{"compound": "CsLi2As", "space_group": "R-3m", "method": "r²SCAN", "enthalpy of formation [eV atom⁻¹]": -0.73}
{"compound": "Mg₆Ga₂N", "space_group": "Fm-3m", "method": "r²SCAN+SOC", "enthalpy of formation [eV atom⁻¹]": -0.31}